Simulation summary

* Pb₂TiLiO₆ (R3, rhombohedral): HSE calculated VBM–CBM gap 0.00 eV
* VZrHfS₆ (R3, rhombohedral), fixed HfZrVSe₆ cell: rev-vdW-DF2 net magnetization 0.11 μ_B/atom